DFT results

formula; space group; case; functional; mean distance to the closest neighbouring atom [Å]; minimum first-shell distance around Ga [Å]; longest Ga–neighbour distance in the first coordination sphere [Å]
Ga₂AsCl; Pmn2₁, no. 31; +1.12% [001]/[010] shear strain; PBEsol; 2.421; 2.369; 2.833